compound, symmetry, system, method, workfunction [eV]
Nb5Mo3(110) surface, P4/mmm, film 11.3 angstroms in thickness, HSE06, 4.6
Ru2Ir3Co2(100) surface, C2/m, film 4.3 angstroms in thickness, r²SCAN, 4.7
Ni5Cu(110) surface, P4/mmm, film 3.5 angstroms in thickness, HSE06, 4.6
FeZn2, I4/mmm, "(110) surface, 9.1 Å film", PBEsol, 4.4
Hf3Ru2Pd(101) surface, P4/mmm, film 12.1 angstroms in thickness, rev-vdW-DF2, 3.9
NbV6Mo2, -, "(001) thin film, around 9 Å in thickness, indices relative to the ordered structure's axes, outermost V exchanged for Ta", vdW-DF-cx, 3.3
Ti3MoGa2, P4/mmm, "(110) surface, 11.3 Å film", HSE06, 4.5
Ba2MgAu6Si(10-10) surface, R-3m, film 7.8 angstroms in thickness, HSEsol, 3.6
MgRu2Al3, P4/mmm, "(110) surface, 8.7 Å film", HSE06, 4.4
Pd6Zn2B, -, "(111) film, about 9 Å thick (on the ordered crystal's own axes), with Pt for the outermost Pd", vdW-DF-cx, 5.4
TaRhNiCu(100) surface, I-4m2, film 3.8 angstroms in thickness, r²SCAN, 4.9
Sc3Ir2In3(10-10) surface, P-62m, film 12.8 angstroms in thickness, PBEsol, 3.5
MgTiIrPt(100) surface, I-4m2, film 10.3 angstroms in thickness, rMS-RPBEl, 4.3
Hf2Ga5(100) surface, P4/mbm, film 14.0 angstroms in thickness, r²SCAN, 4.0
TiVMo2N4(11-20) surface, P3m1, film 7.0 angstroms in thickness, HSE06, 3.7
Mn2CoSn(110) surface, F-43m, film 8.4 angstroms in thickness, optPBE-vdW, 4.5